Ge3Te4 [R-3m, rhombohedral] | optB88-vdW | formation energy: -0.05 eV/atom
Al4GeC4 [P63mc, hexagonal] | HSE06 | formation energy: -0.02 eV/atom
ZnCaTeSe [R3m, rhombohedral] | r2SCAN+rVV10 | formation energy: -1.20 eV/atom
Cu2MgInSe4 [I-4] | r2SCAN | formation energy: -0.67 eV/atom